DFT results

- α-cristobalite SiO2(101) surface with 4.9 single silanol groups per nm², C atom (in a molecule with no bond to the surface; bonded to 3 H and C; one of 3 alike) of intact adsorbed (3-aminopropyl)triethoxysilane, coverage 0.61 per nm²: r2SCAN ΔSCF on r2SCAN+rVV10 geometries (remark: its lab check passed, but had no case like this) core-level C 1s binding energy (from the vacuum level of the adsorbate-free surface, calibrated to one measured line) 290.21 eV